{"compound": "HfTiMo2O10", "space_group": "P-1", "system": "uniaxial [001] strain of +2.4%, laterally clamped", "method": "r2SCAN+rVV10", "remark": "doubtful", "directional harmonic mean hole mass ⟨1/mh*⟩⁻¹ [m0]": 1.719}
{"compound": "HfAlNbN3", "space_group": "P-3m1", "system": "ordering with P-3m1 symmetry, 33% of pairs unlike", "method": "HSE06", "density of states N(E) averaged over approximately EF ± 0.4 eV [states/eV per atom]": 0.212}
{"compound": "SrAuAs", "space_group": "P-6m2", "system": "+2.4% equibiaxial strain in (0001)", "method": "r2SCAN", "density of states N(E) averaged over approximately EF ± 0.2 eV [states/eV per atom]": 0.141, "strain energy [meV/atom]": 15.21, "average of the two in-plane principal stresses (tension taken as positive) [GPa]": 3.993}
{"compound": "SnO", "space_group": "Pnma", "method": "r2SCAN+rVV10", "polycrystalline shear modulus in the Voigt-Reuss-Hill approximation [GPa]": 14.70, "VRH-averaged elastic modulus E [GPa]": 35.75, "Poisson's ratio from the Hill-averaged bulk and shear moduli": 0.216}
{"compound": "SrTlO6Cl", "space_group": "P312", "method": "HSE06", "C44 [GPa]": 30.99, "Poisson's ratio from the Hill-averaged bulk and shear moduli": 0.327, "polycrystalline longitudinal sound velocity [km/s]": 4.945, "polycrystalline shear wave velocity [km/s]": 2.509, "Debye temperature from elastic constants [K]": 350.4}
{"compound": "Ta2TiVC3", "space_group": "Cm", "method": "PBEsol", "reflectance R at λ = 589 nm [%]": 53.13, "refractive index at 589 nm": 3.734, "extinction coefficient k at 589 nm": 3.075, "refractive index at 193 nm": 1.925, "extinction coefficient k at 193 nm": 2.292}
{"compound": "B2 CoGa", "system": "under 10 GPa pressure", "method": "r2SCAN", "density of states N(E) averaged over approximately EF ± 0.2 eV [states/eV per atom]": 0.573, "average vF [10⁵ m/s]": 2.790}
{"compound": "TiIrO4", "space_group": "Pmmm", "method": "r2SCAN", "calculated band-gap energy [eV]": 0.00}
{"compound": "AgMnTiSe4", "space_group": "C2/m", "system": "on the lattice of AgMnTiS4", "method": "PBEsol", "net spin moment [Bohr magnetons per atom]": 0.00}
{"compound": "ZrMo2CrN4", "space_group": "P3m1", "method": "MACE-MPA-0 (machine-learned potential)", "lowest Γ-point phonon frequency excluding acoustic modes (imaginary reported as negative) [cm-1]": 85.42}
{"compound": "MnFeCo3Ni3", "space_group": "Cmmm", "method": "r2SCAN", "calculated band-gap energy [eV]": 0.00}
{"compound": "CH3Cl3Sn", "space_group": "Pnma", "system": "under 1 GPa pressure", "method": "HSE06+D3", "calculated band-gap energy [eV]": 5.22}